* zinc-blende GaAs (F-43m), interstitial As, charge 0, spin 1/2, about Cs symmetry, nucleus: As with 3 Ga at 2.35 to 2.73 Å and 1 As at 2.38 Å, part of the defect and with the most spin: hybrid DFT (HSE06) C_Q(⁷⁵As) -157 MHz, EFG asymmetry parameter η 0.12, spin density integrated over the atom's Voronoi cell 0.402 electrons, s-orbital spin population in the atom's PAW sphere 0.002 electrons, p-projected spin magnetization within the atom's PAW sphere 0.209 electrons, d contribution to the site's PAW-sphere spin magnetisation 0.001 electrons